Computed values

We ran RPBE on r2SCAN geometries on Zn diffusion via vacancies in intermetallic Mo3Al in Pm-3n (on the Mo sublattice, in a pair with one Mo vacancy) (remark: the same calculation in r2SCAN missed its lab check; an upper bound) and found that its E_a for diffusion at constant c_v is 2.37 eV.

We ran r²SCAN on Ga diffusion via vacancies in titanium nitride TiN in Fm-3m (on the N sublattice, in a pair with one N vacancy) (remark: this method missed its lab check) and found that its E_a for diffusion at constant c_v is 2.94 eV.

We ran PBEsol on r2SCAN geometries on Nb diffusion via vacancies in intermetallic Ru2Al3 in I4/mmm (on the Al sublattice, in a pair with one Al vacancy) (remark: the same calculation in r2SCAN missed its lab check; a lower, disordered structure isn't counted; an upper bound) and found that its E_a for diffusion at constant c_v is 1.11 eV.

When Sb diffusion via vacancies in intermetallic RhAl in Pm-3m (on the Al sublattice, in a pair with one Al vacancy) is calculated with r²SCAN (remark: this method missed its lab check; an upper bound), the E_a for diffusion at constant c_v is 1.62 eV.